When the reaction Hf* + 4 F* + 3 HCl(g) → Hf vacancy + HfFCl3(g) + 3 HF(g) at a top Hf atom (originally bonded to 6 F; already out on the surface, 6.3 Å from its lattice site) on F-terminated m-HfO2(-111) (18.3 F nm⁻²) (in a rebuilt form of the surface, 1.31 nm² cell) is calculated with RPBE//r2SCAN+rVV10 (remark: r2SCAN+rVV10 missed its lab check on which materials etch; the surface has many rebuilt forms, and lower ones may exist; the surface is metastable, as it has a lower form), the overall reaction energy per removed atom is 1.56 eV.